{"formula": "baddeleyite-type hafnium oxide", "case": "C-H pair (C_O–Hᵢ), O site with Hf coordination number 4 and average bond distance 2.20 Å, supercell moment 1 μB for charge 0, 0 μB for charge -1, metastable atomic arrangement for charge 0", "xc": "DD-r²SCAN", "remark": "one charge is never the lowest (negative U)", "mass-weighted displacement ΔQ between the charge states (0/-1) [amu^½ Å]": 2.49, "largest displacement of an atom between the charge states (0/-1) [Å]": 0.20}
{"formula": "β-silicon nitride", "sg": "P6₃/m", "case": "antisite N on the Si sublattice, M_tot = 1 μ_B at q = 0, M_tot = 0 μ_B at q = -1, metastable state at q = 0", "xc": "DD-r²SCAN", "mass-weighted displacement ΔQ between the charge states (0/-1) [amu^½ Å]": 0.99, "largest displacement of an atom between the charge states (0/-1) [Å]": 0.10}